Simulation summary

Formula  Space group  Method  Remark  net spin moment [μB/atom]
Ca3Ir4Ge4 (calcium iridium germanide)  I-43m  DFT (r2SCAN)  -  0.00
CaVO2 (calcium vanadium oxide)  R-3m  r2SCANh  -  0.00
InGa32Al15O72 (indium gallium aluminum oxide)  P3  DFT (r2SCAN)  -  0.00
Mn4Cu2Ga2N (manganese copper gallium nitride)  P4/mmm  DFT (r2SCAN)  -  0.00
CaCO3  P-1  hybrid DFT (HSE06)  -  0.00
Sr7Hg8CdS16 (strontium mercury cadmium sulfide)  P-1  HSEsol  -  0.00
Ba3Sb4  Fdd2  r2SCAN+rVV10  -  0.00
MnAl31Bi16P16 (manganese aluminum bismuth phosphide)  C2  r2SCAN+rVV10  the magnetic order is undecided  0.06
Zr2Sn  I4/mmm  DFT (r2SCAN)  the magnetic order is undecided  0.00
intermetallic Ta2V3Os  P63/mmc  DFT (r2SCAN)  -  0.00
intermetallic Y5Zn2Bi  I4/mcm  r2SCAN+rVV10  -  0.00
intermetallic Mg2IrSn  P63/mmc  DFT (r2SCAN)  -  0.00